Computed values

formula & space group & case & lab value & method & result \\
\hline
BeSn2ZnTe4 & C2/m & - & - & DFT-PBEsol & lattice constant a 14.03 Å; lattice parameter b 4.101 Å; cell length c 7.180 Å; mass density 6.715 g/cm³; mean NN distance 2.820 Å; β (conventional cell) 100.2 degrees \\
Y2Mn2Ga2B & C2/m & -1% biaxial strain in the (100) plane & - & DFT-r2SCAN & lattice constant a 10.43 Å; lattice parameter b 3.715 Å; cell length c 7.028 Å; mass density 6.323 g/cm³; mean NN distance 2.279 Å; smallest first-neighbour distance of gallium 2.440 Å \\
orthorhombic GaAl3P4 (gallium aluminum phosphide) & Pmm2 & - & - & DFT-PBEsol & lattice constant a 3.866 Å; lattice parameter b 7.732 Å; cell length c 5.456 Å; mass density 2.796 g/cm³; mean NN distance 2.364 Å; smallest first-neighbour distance of gallium 2.362 Å \\
tetragonal dimanganese boride & I4/mcm & at a pressure of 4 GPa & Mn2B (CuAl2 type, I4/mcm) at ambient pressure: a = 5.148, c = 4.208 Å (X-ray diffraction), density = 7.2 g/cm³ (directly measured, not X-ray, direct density measurement) & DFT-r2SCAN & lattice constant a 5.004 Å; cell length c 4.055 Å; mass density 7.896 g/cm³; mean NN distance 2.102 Å; smallest first-neighbour distance of boron 2.028 Å; maximum first-shell bond length around boron 2.139 Å \\